Calculated properties

## bare (001)-oriented monoclinic WO3 surface, ordered monolayer of the phosphonic acid C7H9O3P (R-PO(OH)2 → RPO3H* + H*, R = benzyl, H* on a surface anion)
rev-vdW-DF2 results
remark: not checked against measurements; a small difference, which magnifies errors; at one density or more, protons moved, so the layer isn't quite the equation's product
reaction energy per added molecule (on going from 1.84 to 3.69 per nm², negative if favourable): -2.5 eV

## clean wurtzite ZnO(10-10) slab, ordered monolayer of the thiol C11H22S (R-SH → RS* + H*, R = undec-10-enyl, H* on a surface anion)
BEEF-vdW on rev-vdW-DF2 geometries results
remark: not checked against measurements; a small difference, which magnifies errors
reaction energy per added molecule (on going from 2.98 to 3.98 per nm², negative if favourable): -2.2 eV
reaction energy per added molecule (on going from 3.98 to 4.47 per nm², negative if favourable): -1.9 eV

## bare rutile GeO2(110), ordered monolayer of the alcohol C18H38O (R-OH → RO* + H*, R = octadecyl, H* on a surface anion)
rev-vdW-DF2 results
remark: not checked against measurements; sensitive to the slab's thickness; a small difference, which magnifies errors; at one density or more, protons moved, so the layer isn't quite the equation's product
reaction energy per added molecule (on going from 2.80 to 3.74 per nm², negative if favourable): -2.8 eV
reaction energy per added molecule (on going from 3.74 to 4.20 per nm², negative if favourable): -1.2 eV

## pristine ZrN(100), ordered monolayer of the phosphonic acid C18H39O3P (R-PO(OH)2 → RPO3H* + ½ H2, R = octadecyl)
BEEF-vdW on rev-vdW-DF2 geometries results
remark: not checked against measurements; a small difference, which magnifies errors
reaction energy per added molecule (on going from 3.18 to 3.82 per nm², negative if favourable): -4.3 eV
reaction energy per added molecule (on going from 3.82 to 4.77 per nm², negative if favourable): -5.0 eV

## pristine (110) facet of Ta, ordered monolayer of the sulfonic acid C6H6O3S (R-SO3H → RSO3* + ½ H2, R = phenyl)
BEEF-vdW on rev-vdW-DF2 geometries results
remark: not checked against measurements; a small difference, which magnifies errors; at one density or more, a packing with broken molecules is lower, so the layer may not last
reaction energy per added molecule (on going from 4.35 to 5.21 per nm², negative if favourable): 2.0 eV

## bare Ir(111), ordered monolayer of the amine C12H27N (R-NH2 → RNH2*, R = dodecyl)
optB88-vdW on rev-vdW-DF2 geometries results
remark: not checked against measurements; a thicker slab probably binds a little more strongly; a small difference, which magnifies errors
reaction energy per added molecule (on going from 3.93 to 4.49 per nm², negative if favourable): -1.4 eV
reaction energy per added molecule (on going from 4.49 to 5.24 per nm², negative if favourable): -1.5 eV

## pristine (0001) facet of Re, ordered monolayer of the phosphonic acid C8H19O3P (R-PO(OH)2 → RPO3H* + ½ H2, R = octyl)
BEEF-vdW on rev-vdW-DF2 geometries results
remark: not checked against measurements; a small difference, which magnifies errors
reaction energy per added molecule (on going from 3.81 to 4.36 per nm², negative if favourable): -2.1 eV
reaction energy per added molecule (on going from 4.36 to 5.08 per nm², negative if favourable): -1.3 eV

## bare Ag(111), ordered monolayer of the alkyne C6H10 (R-C≡CH → RCC* + ½ H2, R = butyl)
optB88-vdW on rev-vdW-DF2 geometries results
remark: not checked against measurements; a small difference, which magnifies errors
reaction energy per added molecule (on going from 3.97 to 4.63 per nm², negative if favourable): -0.3 eV
reaction energy per added molecule (on going from 4.63 to 5.56 per nm², negative if favourable): -0.4 eV

## pristine (111) facet of Rh, ordered monolayer of the alkyne C20H38 (R-C≡CH → RCC* + ½ H2, R = octadecyl)
rev-vdW-DF2 results
remark: not checked against measurements; a small difference, which magnifies errors
reaction energy per added molecule (on going from 4.02 to 4.60 per nm², negative if favourable): -3.1 eV
reaction energy per added molecule (on going from 4.60 to 5.36 per nm², negative if favourable): -2.6 eV

## uncoated beta-Ga2O3(010), ordered monolayer of the sulfonic acid C18H38O3S (R-SO3H → RSO3* + H*, R = octadecyl, H* on a surface anion)
r2SCAN+rVV10 on rev-vdW-DF2 geometries results
remark: not checked against measurements; the uncoated surface has a lower, rebuilt form; a small difference, which magnifies errors
reaction energy per added molecule (on going from 1.46 to 2.91 per nm², negative if favourable): -4.2 eV
reaction energy per added molecule (on going from 2.91 to 4.37 per nm², negative if favourable): -4.1 eV

## pristine RuAl(110), ordered monolayer of the carboxylic acid C7H6O2 (R-COOH → RCOO* + ½ H2, R = phenyl)
optB88-vdW on rev-vdW-DF2 geometries results
remark: not checked against measurements; r2SCAN+rVV10's magnetism here may be an artefact; a small difference, which magnifies errors; at one density or more, a carboxylate has bent over, and binds through its carbon too; at one density or more, a ring has leant over, and binds through its carbons
reaction energy per added molecule (on going from 3.19 to 3.99 per nm², negative if favourable): -2.0 eV

## bare tetragonal SrTiO3(001), SrO-ended, ordered monolayer of the phosphonic acid C4H11O3P (R-PO(OH)2 → RPO3H* + H*, R = butyl, H* on a surface anion)
BEEF-vdW on rev-vdW-DF2 geometries results
remark: not checked against measurements; a small difference, which magnifies errors; at one density or more, protons moved, so the layer isn't quite the equation's product
reaction energy per added molecule (on going from 3.30 to 4.95 per nm², negative if favourable): -2.1 eV

## pristine (111) facet of Al, ordered monolayer of the alcohol C8H18O (R-OH → RO* + ½ H2, R = octyl)
r2SCAN+rVV10 on rev-vdW-DF2 geometries results
remark: not checked against measurements; a thicker slab binds a little more weakly; a small difference, which magnifies errors
reaction energy per added molecule (on going from 3.63 to 4.15 per nm², negative if favourable): -1.1 eV
reaction energy per added molecule (on going from 4.15 to 4.84 per nm², negative if favourable): -1.6 eV

## pristine AlN(10-10), ordered monolayer of the phosphonic acid C12H11O3P (R-PO(OH)2 → RPO3H* + H*, R = biphenyl-4-yl, H* on a surface anion)
rev-vdW-DF2 results
remark: not checked against measurements; a small difference, which magnifies errors; at one density or more, protons moved, so the layer isn't quite the equation's product; at one density or more, the molecules pull a cation off the surface, and may etch it
reaction energy per added molecule (on going from 3.24 to 4.32 per nm², negative if favourable): -3.0 eV

## pristine (110) facet of W, ordered monolayer of the carboxylic acid C3H6O2 (R-COOH → RCOO* + ½ H2, R = ethyl)
BEEF-vdW on rev-vdW-DF2 geometries results
remark: not checked against measurements; a small difference, which magnifies errors; at one density or more, a carboxylate has bent over, and binds through its carbon too
reaction energy per added molecule (on going from 3.54 to 4.04 per nm², negative if favourable): -2.9 eV

## pristine NiAl(110), ordered monolayer of the thiol C18H38S (R-SH → RS* + ½ H2, R = octadecyl)
optB88-vdW on rev-vdW-DF2 geometries results
remark: not checked against measurements; a small difference, which magnifies errors
reaction energy per added molecule (on going from 3.46 to 4.33 per nm², negative if favourable): -3.0 eV